Calculated properties

near-interface C_Si defect in SiO2/4H-SiC(1-100), 1.1 Å into the 4H-SiC from interface 1, at a site bonded to 3 C + 1 O / HSE06 (remark: one site in one model; one charge is only metastable; this method missed its lab check; includes rebonding) / 1D configuration coordinate offset ΔQ, charge states 0/-2 6.9 amu^½ Å
amorphous SiO2 with 4.1 OH per nm², etch step (*O)3SiF + CF2(g) → (*O)2SiF-CF2-*O (CF2 inserting into the Si-O back bond), at a site with one Si that starts bonded to F at 1.56, O at 1.61, O at 1.62 and O at 1.63 Å, whose 1.61 Å bond breaks, 1.45 nm² cell / HSE06-D3(BJ)//r2SCAN+rVV10 with a CCSD(T) cluster correction (remark: r2SCAN+rVV10 missed its lab check on barriers; one patch of a glass that a learned potential made; one site of one small amorphous model; the surface is metastable, as it has a lower form) / reaction barrier measured from the adsorbed initial state 0.90 eV / transition-state energy minus the sum of the isolated reactant energies 0.54 eV / reverse barrier height 0.89 eV
a-InGaZnO4 at a low density of 5.53 g/cm³, O atom (bonded to 1 In and 3 Zn at 1.94 to 2.12 Å), pristine, quenched model 7 / r2SCAN with semicore states (remark: such values missed their lab check; a learned potential made the glass) / ¹⁷O quadrupole coupling constant (C_Q) 3.30 MHz
β-N4Si3, sulfur substituting for nitrogen (S_{N}), N sublattice position coordinated by 3 Si atoms, mean separation 1.73 Å, total spin magnetization 1 μB (charge state 0), 0 μB (charge state -1) / DD-r2SCAN (remark: one charge is never the lowest (negative U); such barriers missed their lab check, and real ones can be far lower) / classical electron capture barrier at charge 0 from the configuration coordinate diagram 0.24 eV / Marcus electron-capture barrier, q = 0 0.25 eV / nonradiative hole capture barrier in the Marcus approximation, charge state -1 before capture 1.67 eV